Calculated properties

1. Br₄Cs₂GeI₂ (I4/mmm, no. 139): HSE06 calculated band gap 0.92 eV
2. AlB₄NO₆ (P6̄, no. 174): r2SCAN net magnetic moment 0.00 μB per atom
3. Co2V3O8 (R-3): r2SCAN+U largest atomic moment 2.47 μB, magnetisation 0.25 T, lead of parallel spins over the best other order -29 meV per magnetic atom
4. CF₃NS (Cmc2₁, no. 36): r2SCAN+D4 calculated band gap 4.51 eV